Computed values

Formula, Space group, Theory, Vibrational free energy (50 K) [meV/atom], Vibrational free energy (100 K) [meV/atom], Vibrational free energy (200 K) [meV/atom], Vibrational free energy (298 K) [meV/atom], Vibrational free energy (600 K) [meV/atom], Vibrational free energy (1000 K) [meV/atom]
tetragonal Pr2Ti2O5S2, I4/mmm, r2SCAN meta-GGA, 56, 54, 44, 25, -71, -255